Calculated properties

compound, symmetry, case, theory, frequency at 50% cumulative lattice thermal conductivity [cm-1], frequency at 90% cumulative lattice thermal conductivity [cm-1]
strontium fluorapatite (FO12P3Sr5), -, at 300 K, r²SCAN, 44, 143
Gd2Be2GeO7, P-421m, at 600 K, r²SCAN, 52, 223
perite (BiClO2Pb), -, at 300 K, r²SCAN, 48, 305
phenakite-type Li2O4Se, -, at 600 K, r²SCAN, 44, 117